La3BiO6 (space group R-3) | r2SCAN | phonon frequency ω of the mode with the highest Raman intensity 292 cm^-1 | area fraction of the most intense Raman line in per cent 17 | scattering efficiency of the strongest Raman line 190 ×10⁻⁹ per cm per sr | total Raman scattering efficiency S 1100 ×10⁻⁹ per cm per sr | average electronic permittivity ε_el 4.50
CaSiP₂O₈ (space group C2/m) | r2SCAN | phonon frequency ω of the mode with the highest Raman intensity 1083 cm^-1 | area fraction of the most intense Raman line in per cent 23 | scattering efficiency of the strongest Raman line 28 ×10⁻⁹ per cm per sr | total Raman scattering efficiency S 120 ×10⁻⁹ per cm per sr | average electronic permittivity ε_el 2.75
ordered MgTe₀.₈Se₀.₂ (space group P3m1) | r2SCAN+rVV10 and r2SCAN | phonon frequency ω of the mode with the highest Raman intensity 238 cm^-1 | area fraction of the most intense Raman line in per cent 29 | scattering efficiency of the strongest Raman line 39 ×10⁻⁹ per cm per sr | total Raman scattering efficiency S 140 ×10⁻⁹ per cm per sr | average electronic permittivity ε_el 4.86
Ir₃ThB₂ (space group P6/mmm) | r2SCAN | phonon frequency ω of the mode with the highest Raman intensity 513 cm^-1